Computed values

| Formula | Space group | Functional | MLIP-relaxed volume (no DFT relaxation) [Å³/atom] | MLIP formation energy (MLIP-relaxed structure, no DFT relaxation) [eV/atom] | Energy relative to competing phases from a machine-learning potential, on a geometry optimized with the potential but not with DFT [meV per atom] |
|---|---|---|---|---|---|
| Zn₂TaN₃ | Immm | a learned potential, on a structure that the potential relaxed and DFT didn't | 10.34 | -0.440 | 145 |